a-InGaZnO₄, Ga atom (bonded to 4 O; 3.61 Å from the defect) at an O vacancy (charge 0; the missing O was bonded to 3 In and 1 Ga; nearest metals Ga at 1.8 Å, In at 2.0 Å, In at 2.3 Å, In at 2.6 Å and Ga at 3.6 Å) by r²SCAN (remark: not checked against measurements; a learned potential made the glass; it may ionize in a larger cell; with the core hole its sign may differ) -> initial-state Ga 1s core-level binding energy shift relative to the Ga average in the defect-free film -0.13 eV, initial-state gallium 1s core-electron binding energy minus that of the same atom without the defect -0.04 eV